Computed values

r2SCAN meta-GGA predicts that monoclinic Ba1 Se6 W2 (C2/m) has a ΔEf of -0.7 eV/atom.